Calculated properties

DFT (r2SCAN) run on Fe2YLaCSi2 (Cm) finished: mean interatomic distance between yttrium and its 2 nearest neighbouring atoms = 2.575 angstrom, mean interatomic distance between lanthanum and its 2 nearest neighbouring atoms = 2.715 angstrom
DFT (r2SCAN) run on Co2Lu2Y2Mg3 (P2/m) finished: mean interatomic distance between yttrium and its 2 nearest neighbouring atoms = 2.657 angstrom, mean interatomic distance between lutetium and its 2 nearest neighbouring atoms = 2.764 angstrom